With PBEsol on HSE06 geometries, we obtain for iron replacing gallium paired with lithium in an interstitial position (Fe(Ga)–Li(i)) in wurtzite GaN (charge +1, spin 5/2, about Cs symmetry, nucleus: Li with 3 N at 1.93 to 1.94 Å and 6 Ga at 2.31 to 2.40 Å, part of the defect, 3.92 Å from the atom with the most spin) an isotropic ⁷Li hyperfine coupling a of 1.65 MHz, an axial ⁷Li hyperfine coupling b (A∥ = a + 2b) of 0.64 MHz, a quadrupole coupling eQVzz/h of ⁷Li of -0.17 MHz and a net spin on the atom (in its Voronoi cell) of 0.015 electrons.